rev-vdW-DF2 run on CH₃CH* → CH₂CH* + H* on Ru(0001) (remark: this method missed its lab check) finished: forward activation barrier from the adsorbed reactant = 0.31 eV
r²SCAN+rVV10//rev-vdW-DF2 run on CCCCC* → CCCC* + C* on Mo(321) (remark: the same calculation in rev-vdW-DF2 missed its lab check) finished: forward activation barrier from the adsorbed reactant = 0.75 eV